Simulation summary

Task: estimate the B2GP-PLYP-D3(BJ)//ωB97X-D3(BJ) result for the gas-phase dissociative ionization e⁻ + SiMe2(OEt)2 → SiMe(OEt)2 + CH3⁺ + 2 e⁻ (remark: not checked against measurements).
Answer: thermochemical threshold energy at 0 K 13.74 eV

Task: estimate the r2SCAN+rVV10 result for isopropanol adsorbed on bare TiN(100) slab (1.16 nm² cell) (remark: its electronic state is in doubt).
Answer: shortest distance from the molecule's O to the surface's Ti 2.26 Å, shortest distance from the molecule's H to the surface's N 2.25 Å and net Bader charge of the adsorbed molecule -0.03 e

Task: estimate the rev-vdW-DF2 result for Ta(CH3)4Cl adsorbed on Al-terminated Al3Ta(110).
Answer: shortest bond from adsorbate Ta to surface Ta 2.74 Å, shortest bond from adsorbate Ta to surface Al 2.82 Å, shortest bond from adsorbate C to surface Al 2.12 Å, shortest bond from adsorbate Cl to surface Al 2.38 Å, longest Ta-C bond length within the adsorbate 2.58 Å and Ta-Cl bond length within the adsorbate 2.60 Å

Task: estimate the LAK ΔSCF on r2SCAN geometries result for a metal with a share of the trapped electrons at interstitial H (charge -1; with two electrons trapped on metals) in amorphous InGaO_x (In/Ga = 3/1) (remark: not checked against measurements; a learned potential made the glass; some sites may ionize in a larger cell; some sites include a lasting rearrangement of the glass; most sites are probably less stable than at charge +1).
Answer: scatter (1σ) of the core-level Ga 2p binding-energy shift (over 4 sites where that is Ga) 0.24 eV

Task: estimate the DFT-r2SCAN result for the impurity-diffusion jump of one zinc atom into a neighboring tantalum vacancy in Ta (space group Im-3m, #229) (2.86 Å jump with fractional vector 0.5, 0.5, 0.5) (remark: not checked against measurements).
Answer: energy barrier 0.64 eV

Task: estimate the transition-state theory on r2SCAN+rVV10 (no better than guessing on published processes) result for the initial uptake of MoO2Cl2 after the inhibitor butanal (100 Pa; a full layer wherever it stays) on bare W(110) surface relative to amorphous HfO2 with 6.7 OH nm⁻² (precursor at 10 Pa) (remark: this method missed its lab check on sticking probabilities; first steps on ideal surfaces, not a film's selectivity; one patch of a glass that a learned potential made; the limits are for a further step that takes 1 s or no time; this approach missed its lab check on selectivity; uptake on HfO2 is rough; uptake on W(110) may be too high).
Answer: lower limit of log10 of the uptake rate on W(110) over that on HfO2 (400 °C) -2.6, lower limit of log10 of the uptake rate on W(110) over that on HfO2 (550 °C) -5.3, upper limit of log10 of the uptake rate on W(110) over that on HfO2 (400 °C) 0.0 and upper limit of log10 of the uptake rate on W(110) over that on HfO2 (550 °C) 0.0

Q: What does B2GP-PLYP-D3(BJ)//ωB97X-D3(BJ) give for the gas-phase dissociative ionization e⁻ + InCl2(NEt2) → InCl2 + NEt2⁺ (rearranged) + 2 e⁻ (remark: not checked against measurements)?
A: The thermochemical threshold energy at 0 K is 7.50 eV.

Task: estimate the DFT-HSE06 result for a Sn_As center in monoclinic As2Te3 (on the 4i site with 6 Te neighbours at a mean 2.87 Å) (remark: this method missed its lab check).
Answer: highest stable charge 1 e and lowest stable charge -1 e

Task: estimate the transition-state theory on r2SCAN+rVV10 result for MoOF4 adsorbed on a full inhibitor layer of acetic acid (bound by AcOH → C2H3O2* + ½ H2; 7.4 per nm²), less one molecule per cell, on bare W(110) surface (1.48 nm² cell) (remark: not checked against measurements; the inhibitors move aside, over an unknown barrier; with estimated vibrations).
Answer: Arrhenius activation energy of molecular desorption (400 °C) 2.08 eV, log10 of the prefactor of molecular desorption in s⁻¹ (400 °C) 18.5, log10 of the rate constant of molecular desorption in s⁻¹ (250 °C) -1.5, log10 of the rate constant of molecular desorption in s⁻¹ (400 °C) 3.0 and log10 of the rate constant of molecular desorption in s⁻¹ (550 °C) 5.8

Task: estimate the r2SCAN + a Boltzmann size-effect model result for HfCo2Si2 (space group I4/mmm, #139) ((100) top surface, current along [010], single crystal with fully diffuse surfaces) (remark: not checked against measurements; its bulk resistivity comes from a calculation that missed its lab check).
Answer: square-wire resistivity at 295 K (5 nm wide) 54.6 μΩ cm, square-wire resistivity at 295 K (10 nm wide) 36.7 μΩ cm and square-wire resistivity at 295 K (20 nm wide) 27.1 μΩ cm

Q: What does rev-vdW-DF2 give for atomic H adsorbed on Si/Ti-terminated Ti5Si3(0001) (remark: the program warned about an electronic state)?
A: The shortest bond from adsorbate H to surface Ti is 1.95 Å.

Q: What does PBEsol + non-self-consistent spin-orbit coupling on rescaled r2SCAN geometries give for an unsupported 0.88-nm-thick nanosheet with (0001) faces, made of NbSi2 (space group P6_222, #180) (4 atomic layers, 300 K, current along [11-20]) (remark: not checked against measurements)?
A: The ballistic conductance per width (Fermi level shifted by -0.2 eV) is 6.00 G₀/nm, the ballistic conductance per width (Fermi level shifted by -0.1 eV) is 7.02 G₀/nm, the ballistic conductance per width (Fermi level shifted by +0.1 eV) is 6.77 G₀/nm and the ballistic conductance per width (Fermi level shifted by +0.2 eV) is 5.84 G₀/nm.

Q: What does LAK on r2SCAN geometries give for an O atom (bonded to 2 In and 1 Ga; 3.51 Å from the defect) at interstitial H (charge -1; as a hydroxyl; nearest metals Zn at 2.4 Å, Ga at 2.5 Å, Zn at 2.6 Å, In at 2.8 Å and In at 3.0 Å) in a-InGaZnO (In:Ga:Zn = 5:1:6) (remark: such values missed their lab check; a learned potential made the glass; it may ionize in a larger cell; metals trap two of the electrons, and in HSE06 such forms are almost never as stable as charge +1)?
A: The quadrupole coupling C_Q of ¹⁷O is 4.29 MHz.

Q: What does r2SCAN+rVV10 give for the reaction Sc(acac)* + F* + Sn(acac)2(g) → Sc(acac)2* + SnF(acac)(g) at a top Sc atom (originally bonded to 6 F) on sixfold-coordinated site on ScF3(100) (1.62 nm² cell) (remark: not checked against measurements; a state may be metastable; crowded by its periodic images)?
A: The reaction energy of the ligand's uptake is -0.13 eV.

Q: What does DD-RSH-CAM give for a Nb_Ti center in anatase TiO2?
A: The distance from the Nb atom to its nearest neighbour, O (charge +1) is 1.94 Å and the displacement of the Nb atom from the lattice site (charge +1) is 0.00 Å.

Q: What does rev-vdW-DF2 give for Ru(10-11) with adsorbed cyclo-C(CHC)CHCHCHCHCH?
A: The net Bader charge on the adsorbate is -0.95 e, the work function change on adsorption (one adsorbate per 0.93 nm²) is -0.97 eV and the highest harmonic wavenumber of the adsorbate is 3076 cm-1.